Compound & Symmetry & Case & Functional & Remark & Result \\
\hline
AgPd(112̄0) slab & #187 & 7.0 Å film & HSE & - & theoretical electronic band gap 0.0 eV \\
ThCaI₆ & #12 & two-dimensional (2D) nanosheet, 3 layers & HSE06+D3(BJ) & - & theoretical electronic band gap 3.6 eV \\
Sn₂Pb₃SeTe₄ & #44 & - & HISS & - & theoretical electronic band gap 0.7 eV \\
CrPO5 & - & sheet & r2SCAN+rVV10 & - & maximum local spin moment 0.870 μB \\
AlPdMg₂(0001) slab & #194 & 12.9 Å film & HSE & doubtful & DOS within ~0.2 eV of E_F 0.299 states/eV per atom \\
GaAg₃Mg₄ & #123 & - & r²SCAN & - & DOS within ~0.4 eV of E_F 0.291 states/eV per atom \\
TiTaO4 & P21/c & neutral Ta-on-Ti antisite, 36-atom cell & PBEsol+DMFT & - & largest local d moment surviving at long times in the paramagnet 0.924 μB; largest instantaneous d-shell magnetic moment 1.391 μB \\
BaBF₅ & #31 & point defect Al_B, 1 in 4 & HSE & - & theoretical max. energy gap near E_F 9.391 eV; theoretical highest occupied to lowest unoccupied eigenvalue gap 9.391 eV \\
Al₃CuNi₂Y₃(101̄0) slab & #189 & 18.1 Å film & LDA & doubtful: it includes the strain energy of another functional's geometry & E_surf 1.7 J m⁻² \\
HfNiGe & P63mc & (11-20) surface, 8.1 Å film & PET-OMat-S (machine-learned potential) & - & E_surf 1.9 J m⁻² \\
GaRhV₆ & #200 & - & BLYP & - & DOS within ~0.4 eV of E_F 1.146 states/eV per atom \\
V₂NiS₄(001) slab & #12 & 15.6 Å film & AM05 & - & DOS within ~0.2 eV of E_F 0.754 states/eV per atom \\
Ba2Pd6BAs & C2/m & neutral Pd vacancy, 30-atom cell & r²SCAN & - & maximum atomic displacement in the host lattice 0.273 angstrom \\
RhBaTeO₆ & - & (112̄0) surface slab, about 8 Å thick (on the ordered crystal's own axes) & HSE & - & magnetic moment per atom 0.1 Bohr magnetons per atom \\
WTaC₂ & - & (112̄0) surface slab, about 7 Å thick, with Nb for the outermost Ta & r²SCAN & - & WF 4.2 eV \\
GaTi₃C & #166 & point defect Al_Ga, 1 in 7 & PET-OMat-S (machine-learned potential) & - & substitutional energy 0.1 eV \\
NbZrCN & #156 & point defect O_N, 11.1% O & r²SCAN & - & a-axis lattice constant 3.135 angstrom; c lattice constant 5.487 angstrom; mean dopant–neighbour distance over the 6 closest atoms 2.328 angstrom; atomic volume change ΔΩ/Ω_0 0.075 % \\
Ni₄Co₂FeMn & #123 & point defect Ag_Co (next to 4 Mn and 8 Ni), 1 in 8 & r²SCAN & doubtful: the run may have ended in a false, metastable or unconverged electronic or spin state & a-axis lattice constant 3.564 angstrom; c lattice constant 7.113 angstrom; atomic volume change ΔΩ/Ω_0 1.512 % \\
YMg₅(101) slab & #123 & 10.0 Å film & GGA-PBEsol & - & E_surf 0.9 J m⁻² \\
Au₂RuO₅ & #107 & - & r2SCAN+D3(BJ) & - & a-axis lattice constant 6.009 angstrom; c lattice constant 6.382 angstrom; crystal density 8.286 g cm⁻³; mean nearest-neighbor separation 1.896 angstrom; average distance d_avg from Au to the 4 nearest atoms 2.160 angstrom \\
In8GaSn6 & R-3 & Si substituting for In (13-fold site), 1 in 16 & LDA & doubtful: it includes the strain energy of another functional's geometry & substitutional energy 0.8 eV \\
AuCoIr₂La₆ & #146 & point defect Ru_Ir (next to 1 Au and 6 La), 1 in 6 & GGA-PBEsol & - & DOS within ~0.4 eV of E_F 0.794 states/eV per atom \\
Ir₄RuY₅(101) slab & #123 & 13.3 Å film & GGA-PBEsol & doubtful & DOS within ~0.2 eV of E_F 0.556 states/eV per atom \\
ZrTe₃ (zirconium tritelluride) & - & point defect v_Te× (next to 4 Zr) in a sheet, 32-atom cell & r²SCAN & - & vertical height h between the lowest and highest atoms 6.851 angstrom; average displacement of first-nearest-neighbor atoms away from the defect site 0.188 angstrom; maximum atomic displacement in the host lattice 0.215 angstrom \\
Zn₂BeMgTe₄(112̄0) slab & #156 & 4.2 Å film & r2SCAN+SOC & doubtful: it includes the strain energy of another functional's geometry & E_surf 0.2 J m⁻² \\
HfCdF₆(001) slab & #225 & 4.2 Å film & optPBE-vdW & doubtful: it includes the strain energy of another functional's geometry & E_surf 0.4 J m⁻² \\
Zn₂AuY₃(112̄0) slab & #164 & 10.0 Å film & GGA-PBEsol & - & DOS within ~0.2 eV of E_F 0.780 states/eV per atom \\
NiMoB₂ & #62 & - & GGA-PBEsol & - & atomic volume 9 Å³/atom \\
Pt10GeSi4 & P-1 & Sn substituting for Si (site 2 of 2), 1 in 8 & r2SCAN+SOC & doubtful: it includes the strain energy of another functional's geometry & substitutional energy 1.0 eV \\
α-uranium trioxide(101̄0) slab & #164 & 13.0 Å film & PBEsol+U & - & conduction band minimum below the vacuum level 5.3 eV \\
Fe₆Si & #166 & point defect Cr_Fe (next to 8 Fe), 1 in 24 & GGA-PBEsol & doubtful & DOS within ~0.4 eV of E_F 0.890 states/eV per atom; spin polarisation in the vicinity of the Fermi level 24.89 %; M_tot per cell 43.27 μB; maximum local spin moment 2.387 μB \\
Sn₂Ir₂Ca(110) slab & #129 & 4.4 Å film & r2SCAN+rVV10 & doubtful & DOS within ~0.2 eV of E_F 0.426 states/eV per atom \\